Computed values

1. tetragonal In3Sb2As (I4/mmm, no. 139), uniaxially strained by -0.8% along [110]: PET-OMat-S (machine-learned potential) volume 27.2 Å3/atom
2. rhombohedral La-Cu-Ga compound LaCu2Ga (R-3m, no. 166): PET-OMat-S (machine-learned potential) volume 19.7 Å3/atom
3. rhombohedral SnB2VO6 (R-3, no. 148), uniaxially strained by -2.4% along [0001]: SevenNet-l3i5 (machine-learned potential) volume 10.9 Å3/atom
4. rhombohedral hafnium tin platinum selenide (HfSnPtSe6) (R3, no. 146): r2SCAN+D3(BJ) volume 24.8 Å3/atom
5. tetragonal Ba5P2OSe (P4/mmm, no. 123): DFT (PBEsol) volume 32.5 Å3/atom
6. orthorhombic ordered Sn0.5Si0.5N (Ima2, no. 46), P = 5 GPa: PET-OMat-S+D3(BJ) (machine-learned potential) volume 12.2 Å3/atom
7. rhombohedral MgCdSeTe (R3m, no. 160), +1% biaxial strain parallel to (10-10): PET-MAD-S 1.6 (machine-learned potential) volume 31.1 Å3/atom
8. cubic Mg-Ta-Co compound MgTaCo2 (Fm-3m, no. 225): PET-OMat-S (machine-learned potential) volume 13.7 Å3/atom